According to r2SCAN+rVV10, LaY3Se6 [P21/m] (T = 300 K) has a lattice thermal conductivity κL of 2.6 W m-1 K-1, a lattice contribution to thermal conductivity in the isotopically pure limit of 2.6 W m-1 K-1, a κph with boundary scattering for 100 nm grains of 1.9 W m-1 K-1, a lattice thermal diffusivity of 1.7 mm²/s, a CV of 1.48 MJ/(m³ K) and an anharmonic phonon linewidth as a percentage of phonon frequency (weighted by heat capacity) of 1.2.
At the r2SCAN and r2SCAN+rVV10 level, Cd3Zn2TeSe4 [Imm2] shows a high-frequency dielectric constant of 6.86, an ionic dielectric constant of 3.35, an optical refractive index of 2.62, a n_max − n_min of 0.049, a sub-gap reflectivity R of 0.200 and an electronic polarizability volume of 42.4 Å³ per formula unit.
At the HSE06 + spin-orbit coupling level, TlBa2SbO6 [Fm-3m] shows a ni(900 K) of 1.1e+17 cm^-3.
According to r2SCAN+rVV10, sulphotsumoite (Bi3Te2S) (T = 300 K) has a frequency at 50% cumulative lattice thermal conductivity of 31 cm-1 and a frequency at 90% cumulative lattice thermal conductivity of 82 cm-1.